First-principles data

PBEsol on HSE06 geometries run on monoclinic ZrO2 (P21/c), Ru on Zr's site, charge -3, spin 1/2, about C1 symmetry, nucleus: Ru with 4 O at 1.98 to 2.13 Å and 2 Zr at 2.68 to 2.79 Å, part of the defect and with the most spin (remark: transition-metal guests' couplings missed their lab check; this charge is never the stable one; the orbital term is left out, and may be large) finished: isotropic ¹⁰¹Ru hyperfine coupling a = 15.3 MHz, axial ¹⁰¹Ru hyperfine coupling b (A∥ = a + 2b) = 32.6 MHz
a collision-limit estimate on CCSD(T)//PBE0-D3(BJ) run on the gas-phase reaction GaF3(py) → GaF3 + pyridine, py: pyridine (remark: not checked against measurements) finished: log10 of an upper bound on the high-pressure rate constant in s⁻¹ (200 °C) = -0.8, log10 of an upper bound on the high-pressure rate constant in s⁻¹ (300 °C) = 2.5
DFT-LDA run on perovskite cell of 8 CaTiO3 units with co-substitution of 1 Ti by Zn and 2 Ca by La, lowest-energy configuration found, zero stress, space group P1, pseudocubic axes a ≤ b ≤ c, single-domain response at 0 K and constant strain (remark: the same calculation in r2SCAN+rVV10 missed its lab check; the perovskite cell's tilts and polarity may come from its cation order; the cell is polar, so this may be a frozen ferroelectric's response; r2SCAN+rVV10 overestimates undoped CaTiO3's permittivity) finished: mean static permittivity = 112, static permittivity along a = 125, static permittivity along b = 74.6, static permittivity along c = 137
r2SCAN meta-GGA run on Ga2O3 in the amorphous phase, Ga atom (bonded to 5 O; 3.88 Å from the defect) at an O vacancy (charge +2; the missing O was bonded to 3 Ga; nearest metals Ga at 1.8 Å, Ga at 2.1 Å, Ga at 2.4 Å, Ga at 2.8 Å and Ga at 3.3 Å) (remark: not checked against measurements; a learned potential made the glass; the structure isn't a minimum in HSE06; includes a lasting rearrangement of the glass; without the cell's charged background, about 0.2 eV higher per unit of positive charge; with the core hole its sign may differ) finished: initial-state Ga 1s binding-energy shift (relative to its element's mean in the defect-free film) = -0.10 eV, initial-state Ga 1s binding-energy shift (relative to the same atom without the defect) = -0.16 eV
DFT-LDA run on In-substituted perovskite CaTiO3 (1 In_Ti + 1 H_i per 8 f.u.), most favorable arrangement found, cell and ions relaxed, space group P1, referred to pseudo-cubic axes a ≤ b ≤ c (remark: not checked against measurements; includes local shifts around the defects) finished: mean polar displacement of Ti along a = 0.014 Å, mean polar displacement of Ti along b = 0.017 Å, mean polar displacement of Ti along c = 0.070 Å
rev-vdW-DF2//r2SCAN+rVV10 run on ScF3(100) at its sixfold site, reaction ScBr* + F* + HBr(g) → ScBr2* + HF(g) at a top Sc atom (originally bonded to 6 F), 1.62 nm² cell (remark: not checked against measurements) finished: reaction energy of the ligand's uptake = 0.19 eV
r2SCAN+SOC + Boltzmann transport with a constant mean free path run on YPtGe2 (Immm), r2SCAN structure, axes a < b < c (remark: the same calculation in r2SCAN missed its lab check; so anisotropic that a polycrystal's value can lie far from the mean) finished: apparent carrier density from the size of the mean Hall coefficient at 295 K = 1.26 ×10²² cm⁻³, Hall mobility at 295 K per nm of mean free path = 1.78 cm²/(V s)
optB88-vdW//rev-vdW-DF2 run on BH2OC(CF3)(CHC(CF3)(O))* → BHOC(CF3)(CHC(CF3)(O))* + H* on Ir(111) (remark: the same calculation in rev-vdW-DF2 missed its lab check; a bond is so stretched that an adsorbate may be little more than its pieces; a lower, chelated state may have been missed; the path may not begin at the reactant's pose; no saddle was found on the path) finished: energy of the proposed path's top above the adsorbed reactant = 0.00 eV
HSE06 hybrid DFT run on wurtzite AlN (P63mc), Sc on Al's site next to a vacancy of N, in its lowest form at each charge (remark: not checked against measurements) finished: change in formation energy at a hydrostatic volume change of -1.5% (charge 0) = 88 meV, change in formation energy at a hydrostatic volume change of +1.5% (charge 0) = -95 meV, change in formation energy at -2% biaxial strain in the (001) plane (charge 0) = 318 meV, change in formation energy at +2% biaxial strain in the (001) plane (charge 0) = -368 meV, change in formation energy at -1% strain under uniaxial stress along [100] in the most favourable orientation (charge 0) = 40 meV, change in formation energy at +1% strain under uniaxial stress along [100] in the most favourable orientation (charge 0) = -101 meV
ωB97M-V/SMD//B3LYP-D4 run on the aqueous cleavage of the Si-O bond of SiH2(SiH3)-OH (a cluster model of silicon) by F⁻, 3 further explicit waters, etchant at 1 mol/L, associative path (remark: this method missed its lab check; no saddle was found, so a constrained structure stands in for it; in ωB97M-V/SMD it lies below a neighboring minimum, so is no barrier from that side) finished: Gibbs energy of the second transition state relative to the separated reactants (Si-O breaks and H transfer, 25 °C) = 81.5 kJ/mol
r2SCAN meta-GGA run on amorphous In-Ga-Zn-O (In:Ga:Zn = 2:1:3), O atom (bonded to 4 Zn; 3.35 Å from the defect) at an O vacancy holding one H (charge +1; as H on metal; the missing O was bonded to 3 In and 1 Zn; nearest metals In at 2.0 Å, In at 2.1 Å, Zn at 2.5 Å, In at 2.6 Å and Zn at 3.2 Å) (remark: such values missed their lab check; a learned potential made the glass) finished: quadrupole coupling C_Q of ¹⁷O = 1.64 MHz, field-gradient asymmetry η = 0.89
RPBE run on diffusion of the interstitial N along the Σ9 (221)[1-10] symmetric tilt grain boundary in CsCl-type NiAl (remark: not checked against measurements) finished: migration barrier (along [1-10]) = 0.65 eV, migration barrier (along [11-4]) = 1.43 eV, migration barrier in the easiest direction minus the bulk's = 0.24 eV, migration barrier in the easiest direction minus the bulk's, plus the segregation energy = -0.97 eV